Crystal & Space group & Case & Functional & Charge-state transition level (+2/0) referenced to the VBM [eV] & Charge-state transition level (+2/0) under the CBM [eV] \\
\hline
Al7GaN8 & #8 & Sb substitutional on Ga, alloy with ordered site occupancies & DD-RSH-CAM & 3.84 & 2.15 \\